Computed values

Within PBEsol, Cl1 O4 P1 U1 (Cmcm, #63) is found to have an elastic Debye temperature of 333.8 K.
Within PET-OMat-S+D3(BJ) (machine-learned potential), As4 Ga3 In2 P1 (Imm2, #44) is found to have an elastic Debye temperature of 280.4 K.